r2SCAN+DMFT at 600 K with a fixed double counting predicts that Fe₁₅GaGe₄ in P4/mmm, No. 123 has a DMFT luminous transmittance of a 10 nm thick metallic film of 23 %, a band gap in the paramagnetic state (DMFT optics) of 0.0 eV, a conductivity spectral weight from 0 to 0.5 eV in DMFT, normalised to its band-theory value of 59 %, a DMFT absorption coefficient at 5000 nm of 30.2 per μm, a 5000 nm optical reflectivity within DMFT of 85 % and a solar absorptance α_s of a planar surface (DMFT) of 38.9 %.
r2SCAN+DMFT at 600 K with a fixed double counting predicts that La₂Mn₃FeSi₄ in P4̄m2, No. 115 has a DMFT luminous transmittance of a 10 nm thick metallic film of 30 %, a band gap in the paramagnetic state (DMFT optics) of 0.0 eV, a conductivity spectral weight from 0 to 0.5 eV in DMFT, normalised to its band-theory value of 62 %, a DMFT absorption coefficient at 5000 nm of 19.2 per μm, a 5000 nm optical reflectivity within DMFT of 77 % and a solar absorptance α_s of a planar surface (DMFT) of 48.6 %.
r2SCAN+DMFT at 600 K with a fixed double counting gives Fe3AlSi2 in P6/mmm a DMFT luminous transmittance of a 10 nm thick metallic film of 34 %, a band gap in the paramagnetic state (DMFT optics) of 0.0 eV, a conductivity spectral weight from 0 to 0.5 eV in DMFT, normalised to its band-theory value of 72 %, a DMFT absorption coefficient at 5000 nm of 34.2 per μm, a 5000 nm optical reflectivity within DMFT of 86 % and a solar absorptance α_s of a planar surface (DMFT) of 45.8 %.
r2SCAN+DMFT at 600 K with no U on the anions and a fixed double counting gives alpha-MnAs in P63/mmc a DMFT luminous transmittance of a 10 nm thick metallic film of 23 %, a band gap in the paramagnetic state (DMFT optics) of 0.0 eV, a conductivity spectral weight from 0 to 0.5 eV in DMFT, normalised to its band-theory value of 70 %, a DMFT absorption coefficient at 5000 nm of 23.3 per μm, a 5000 nm optical reflectivity within DMFT of 81 % and a solar absorptance α_s of a planar surface (DMFT) of 41.5 %. As measured, it has a band gap of 0 eV (metallic, no gap).
r2SCAN+DMFT at 600 K with a fixed double counting gives Tb2Co2In in Cmmm (remark: 4f levels left out) a DMFT luminous transmittance of a 10 nm thick metallic film of 25 %, a band gap in the paramagnetic state (DMFT optics) of 0.0 eV, a conductivity spectral weight from 0 to 0.5 eV in DMFT, normalised to its band-theory value of 104 %, a DMFT absorption coefficient at 5000 nm of 28.9 per μm, a 5000 nm optical reflectivity within DMFT of 85 % and a solar absorptance α_s of a planar surface (DMFT) of 39.5 %.
r2SCAN+DMFT at 600 K with a fixed double counting gives MgMnFe in Amm2, No. 38 a DMFT luminous transmittance of a 10 nm thick metallic film of 23 %, a band gap in the paramagnetic state (DMFT optics) of 0.0 eV, a conductivity spectral weight from 0 to 0.5 eV in DMFT, normalised to its band-theory value of 66 %, a DMFT absorption coefficient at 5000 nm of 27.1 per μm, a 5000 nm optical reflectivity within DMFT of 83 % and a solar absorptance α_s of a planar surface (DMFT) of 36.2 %.
r2SCAN+DMFT at 600 K with a fixed double counting gives FeGaAl in Pmmm, No. 47 a DMFT luminous transmittance of a 10 nm thick metallic film of 34 %, a band gap in the paramagnetic state (DMFT optics) of 0.0 eV, a conductivity spectral weight from 0 to 0.5 eV in DMFT, normalised to its band-theory value of 76 %, a DMFT absorption coefficient at 5000 nm of 36.8 per μm, a 5000 nm optical reflectivity within DMFT of 90 % and a solar absorptance α_s of a planar surface (DMFT) of 53.2 %.
r2SCAN+DMFT at 600 K with a fixed double counting predicts that Fe₁₄CoGa in Cmmm, No. 65 has a DMFT luminous transmittance of a 10 nm thick metallic film of 18 %, a band gap in the paramagnetic state (DMFT optics) of 0.0 eV, a conductivity spectral weight from 0 to 0.5 eV in DMFT, normalised to its band-theory value of 64 %, a DMFT absorption coefficient at 5000 nm of 35.6 per μm, a 5000 nm optical reflectivity within DMFT of 87 % and a solar absorptance α_s of a planar surface (DMFT) of 31.1 %.
r2SCAN+DMFT at 600 K with a fixed double counting predicts that Heusler Co₂FeSi has a DMFT luminous transmittance of a 10 nm thick metallic film of 25 %, a band gap in the paramagnetic state (DMFT optics) of 0.0 eV, a conductivity spectral weight from 0 to 0.5 eV in DMFT, normalised to its band-theory value of 57 %, a DMFT absorption coefficient at 5000 nm of 23.2 per μm, a 5000 nm optical reflectivity within DMFT of 81 % and a solar absorptance α_s of a planar surface (DMFT) of 41 %.
r2SCAN+DMFT at 600 K with no U on the anions and a fixed double counting predicts that Mn7InN2 in P4/mmm has a DMFT luminous transmittance of a 10 nm thick metallic film of 26 %, a band gap in the paramagnetic state (DMFT optics) of 0.0 eV, a conductivity spectral weight from 0 to 0.5 eV in DMFT, normalised to its band-theory value of 58 %, a DMFT absorption coefficient at 5000 nm of 20.3 per μm, a 5000 nm optical reflectivity within DMFT of 78 % and a solar absorptance α_s of a planar surface (DMFT) of 44.7 %.
r2SCAN+DMFT at 600 K with a fixed double counting predicts that MnFe₈ in I4/mmm, No. 139 has a DMFT luminous transmittance of a 10 nm thick metallic film of 17 %, a band gap in the paramagnetic state (DMFT optics) of 0.0 eV, a conductivity spectral weight from 0 to 0.5 eV in DMFT, normalised to its band-theory value of 58 %, a DMFT absorption coefficient at 5000 nm of 38.0 per μm, a 5000 nm optical reflectivity within DMFT of 88 % and a solar absorptance α_s of a planar surface (DMFT) of 28.6 %.
r2SCAN+DMFT at 600 K with a fixed double counting predicts that Y₂Co₅B₄ in Fmmm, No. 69 has a DMFT luminous transmittance of a 10 nm thick metallic film of 31 %, a band gap in the paramagnetic state (DMFT optics) of 0.0 eV, a conductivity spectral weight from 0 to 0.5 eV in DMFT, normalised to its band-theory value of 103 %, a DMFT absorption coefficient at 5000 nm of 20.6 per μm, a 5000 nm optical reflectivity within DMFT of 78 % and a solar absorptance α_s of a planar surface (DMFT) of 44.7 %.
r2SCAN+DMFT at 600 K with a fixed double counting predicts that Fe₃InSn₂ in P6/mmm, No. 191 has a DMFT luminous transmittance of a 10 nm thick metallic film of 25 %, a band gap in the paramagnetic state (DMFT optics) of 0.0 eV, a conductivity spectral weight from 0 to 0.5 eV in DMFT, normalised to its band-theory value of 62 %, a DMFT absorption coefficient at 5000 nm of 23.5 per μm, a 5000 nm optical reflectivity within DMFT of 79 % and a solar absorptance α_s of a planar surface (DMFT) of 46.4 %.
r2SCAN+DMFT at 600 K with a fixed double counting predicts that Mn₂Co₃Al in Cmmm, No. 65 has a DMFT luminous transmittance of a 10 nm thick metallic film of 19 %, a band gap in the paramagnetic state (DMFT optics) of 0.0 eV, a conductivity spectral weight from 0 to 0.5 eV in DMFT, normalised to its band-theory value of 47 %, a DMFT absorption coefficient at 5000 nm of 23.2 per μm, a 5000 nm optical reflectivity within DMFT of 81 % and a solar absorptance α_s of a planar surface (DMFT) of 36.6 %.
r2SCAN+DMFT at 600 K with a fixed double counting predicts that Fe₆GaAl₅ in Cmmm, No. 65 has a DMFT luminous transmittance of a 10 nm thick metallic film of 30 %, a band gap in the paramagnetic state (DMFT optics) of 0.0 eV, a conductivity spectral weight from 0 to 0.5 eV in DMFT, normalised to its band-theory value of 53 %, a DMFT absorption coefficient at 5000 nm of 31.2 per μm, a 5000 nm optical reflectivity within DMFT of 86 % and a solar absorptance α_s of a planar surface (DMFT) of 44 %.
r2SCAN+DMFT at 600 K with a fixed double counting predicts that MnFe2Ga3 in Cmmm has a DMFT luminous transmittance of a 10 nm thick metallic film of 25 %, a band gap in the paramagnetic state (DMFT optics) of 0.0 eV, a conductivity spectral weight from 0 to 0.5 eV in DMFT, normalised to its band-theory value of 43 %, a DMFT absorption coefficient at 5000 nm of 24.2 per μm, a 5000 nm optical reflectivity within DMFT of 81 % and a solar absorptance α_s of a planar surface (DMFT) of 44.8 %.
r2SCAN+DMFT at 600 K with a fixed double counting predicts that TbFe₃B₂ in P6/mmm, No. 191 (remark: 4f levels left out) has a DMFT luminous transmittance of a 10 nm thick metallic film of 24 %, a band gap in the paramagnetic state (DMFT optics) of 0.0 eV, a conductivity spectral weight from 0 to 0.5 eV in DMFT, normalised to its band-theory value of 95 %, a DMFT absorption coefficient at 5000 nm of 32.1 per μm, a 5000 nm optical reflectivity within DMFT of 86 % and a solar absorptance α_s of a planar surface (DMFT) of 43 %.
r2SCAN+DMFT at 600 K with a fixed double counting gives MnFe₅ in Amm2, No. 38 a DMFT luminous transmittance of a 10 nm thick metallic film of 19 %, a band gap in the paramagnetic state (DMFT optics) of 0.0 eV, a conductivity spectral weight from 0 to 0.5 eV in DMFT, normalised to its band-theory value of 70 %, a DMFT absorption coefficient at 5000 nm of 36.0 per μm, a 5000 nm optical reflectivity within DMFT of 87 % and a solar absorptance α_s of a planar surface (DMFT) of 28.2 %.
r2SCAN+DMFT at 600 K with a fixed double counting gives ZrCoSn in P6̄2m, No. 189 a DMFT luminous transmittance of a 10 nm thick metallic film of 18 %, a band gap in the paramagnetic state (DMFT optics) of 0.0 eV, a conductivity spectral weight from 0 to 0.5 eV in DMFT, normalised to its band-theory value of 84 %, a DMFT absorption coefficient at 5000 nm of 13.5 per μm, a 5000 nm optical reflectivity within DMFT of 66 % and a solar absorptance α_s of a planar surface (DMFT) of 44.8 %.
r2SCAN+DMFT at 600 K with no U on the anions and a fixed double counting gives Fe₃RhAs₈ in P2/m, No. 10 a DMFT luminous transmittance of a 10 nm thick metallic film of 16 %, a band gap in the paramagnetic state (DMFT optics) of 0.0 eV, a conductivity spectral weight from 0 to 0.5 eV in DMFT, normalised to its band-theory value of 87 %, a DMFT absorption coefficient at 5000 nm of 10.3 per μm, a 5000 nm optical reflectivity within DMFT of 61 % and a solar absorptance α_s of a planar surface (DMFT) of 50.6 %.
r2SCAN+DMFT at 600 K with a fixed double counting gives Fe3CoAl4 in P4/mmm a DMFT luminous transmittance of a 10 nm thick metallic film of 33 %, a band gap in the paramagnetic state (DMFT optics) of 0.0 eV, a conductivity spectral weight from 0 to 0.5 eV in DMFT, normalised to its band-theory value of 58 %, a DMFT absorption coefficient at 5000 nm of 29.5 per μm, a 5000 nm optical reflectivity within DMFT of 85 % and a solar absorptance α_s of a planar surface (DMFT) of 47.1 %.
r2SCAN+DMFT at 600 K with a fixed double counting gives MnCo₃Ge₂ in P3̄m1, No. 164 a DMFT luminous transmittance of a 10 nm thick metallic film of 24 %, a band gap in the paramagnetic state (DMFT optics) of 0.0 eV, a conductivity spectral weight from 0 to 0.5 eV in DMFT, normalised to its band-theory value of 61 %, a DMFT absorption coefficient at 5000 nm of 25.5 per μm, a 5000 nm optical reflectivity within DMFT of 83 % and a solar absorptance α_s of a planar surface (DMFT) of 43.4 %.
r2SCAN+DMFT at 600 K with a fixed double counting predicts that TiFe₇ in Im3̄m, No. 229 has a DMFT luminous transmittance of a 10 nm thick metallic film of 16 %, a band gap in the paramagnetic state (DMFT optics) of 0.0 eV, a conductivity spectral weight from 0 to 0.5 eV in DMFT, normalised to its band-theory value of 66 %, a DMFT absorption coefficient at 5000 nm of 34.5 per μm, a 5000 nm optical reflectivity within DMFT of 87 % and a solar absorptance α_s of a planar surface (DMFT) of 30.9 %.
r2SCAN+DMFT at 600 K with a fixed double counting gives LaFeRhGe₂ in I4̄m2, No. 119 a DMFT luminous transmittance of a 10 nm thick metallic film of 30 %, a band gap in the paramagnetic state (DMFT optics) of 0.0 eV, a conductivity spectral weight from 0 to 0.5 eV in DMFT, normalised to its band-theory value of 86 %, a DMFT absorption coefficient at 5000 nm of 26.0 per μm, a 5000 nm optical reflectivity within DMFT of 82 % and a solar absorptance α_s of a planar surface (DMFT) of 47.7 %.
r2SCAN+DMFT at 600 K with no U on the anions and a fixed double counting predicts that Zr6MnTe2 in P-62m has a DMFT luminous transmittance of a 10 nm thick metallic film of 22 %, a band gap in the paramagnetic state (DMFT optics) of 0.0 eV, a conductivity spectral weight from 0 to 0.5 eV in DMFT, normalised to its band-theory value of 96 %, a DMFT absorption coefficient at 5000 nm of 26.9 per μm, a 5000 nm optical reflectivity within DMFT of 83 % and a solar absorptance α_s of a planar surface (DMFT) of 42.3 %.
r2SCAN+DMFT at 600 K with a fixed double counting gives DyFe₄Be in P6/mmm, No. 191 (remark: 4f levels left out) a DMFT luminous transmittance of a 10 nm thick metallic film of 24 %, a band gap in the paramagnetic state (DMFT optics) of 0.0 eV, a conductivity spectral weight from 0 to 0.5 eV in DMFT, normalised to its band-theory value of 83 %, a DMFT absorption coefficient at 5000 nm of 30.4 per μm, a 5000 nm optical reflectivity within DMFT of 85 % and a solar absorptance α_s of a planar surface (DMFT) of 34.5 %.
r2SCAN+DMFT at 600 K with no U on the anions and a fixed double counting gives LaCoSb₂ in P4/nmm, No. 129 a DMFT luminous transmittance of a 10 nm thick metallic film of 37 %, a band gap in the paramagnetic state (DMFT optics) of 0.0 eV, a conductivity spectral weight from 0 to 0.5 eV in DMFT, normalised to its band-theory value of 101 %, a DMFT absorption coefficient at 5000 nm of 35.8 per μm, a 5000 nm optical reflectivity within DMFT of 86 % and a solar absorptance α_s of a planar surface (DMFT) of 43.4 %.
r2SCAN+DMFT at 600 K with a fixed double counting gives ScMn2Ga5 in I4/mmm a DMFT luminous transmittance of a 10 nm thick metallic film of 15 %, a band gap in the paramagnetic state (DMFT optics) of 0.0 eV, a conductivity spectral weight from 0 to 0.5 eV in DMFT, normalised to its band-theory value of 78 %, a DMFT absorption coefficient at 5000 nm of 24.7 per μm, a 5000 nm optical reflectivity within DMFT of 82 % and a solar absorptance α_s of a planar surface (DMFT) of 37.8 %.
r2SCAN+DMFT at 600 K with a fixed double counting gives NbMnCo4 in F-43m a DMFT luminous transmittance of a 10 nm thick metallic film of 15 %, a band gap in the paramagnetic state (DMFT optics) of 0.0 eV, a conductivity spectral weight from 0 to 0.5 eV in DMFT, normalised to its band-theory value of 68 %, a DMFT absorption coefficient at 5000 nm of 28.9 per μm, a 5000 nm optical reflectivity within DMFT of 84 % and a solar absorptance α_s of a planar surface (DMFT) of 32.8 %.
r2SCAN+DMFT at 600 K with a fixed double counting gives MnFe₃Si₄ in R3, No. 146 a DMFT luminous transmittance of a 10 nm thick metallic film of 29 %, a band gap in the paramagnetic state (DMFT optics) of 0.0 eV, a conductivity spectral weight from 0 to 0.5 eV in DMFT, normalised to its band-theory value of 101 %, a DMFT absorption coefficient at 5000 nm of 13.5 per μm, a 5000 nm optical reflectivity within DMFT of 69 % and a solar absorptance α_s of a planar surface (DMFT) of 54 %.
r2SCAN+DMFT at 600 K with a fixed double counting predicts that full-Heusler Co₂CrAl has a DMFT luminous transmittance of a 10 nm thick metallic film of 16 %, a band gap in the paramagnetic state (DMFT optics) of 0.0 eV, a conductivity spectral weight from 0 to 0.5 eV in DMFT, normalised to its band-theory value of 58 %, a DMFT absorption coefficient at 5000 nm of 25.9 per μm, a 5000 nm optical reflectivity within DMFT of 83 % and a solar absorptance α_s of a planar surface (DMFT) of 39 %. As measured, it has a band gap of 0 eV (L2_1, metallic, no gap).
r2SCAN+DMFT at 600 K with no U on the anions and a fixed double counting gives BaFe4Sb12 in Im-3 a DMFT luminous transmittance of a 10 nm thick metallic film of 12 %, a band gap in the paramagnetic state (DMFT optics) of 0.0 eV, a conductivity spectral weight from 0 to 0.5 eV in DMFT, normalised to its band-theory value of 72 %, a DMFT absorption coefficient at 5000 nm of 14.3 per μm, a 5000 nm optical reflectivity within DMFT of 71 % and a solar absorptance α_s of a planar surface (DMFT) of 44.9 %. In the lab, BaFe4Sb12 (Im-3) shows a band gap of 0 eV (filled skutterudite, a metal, no gap).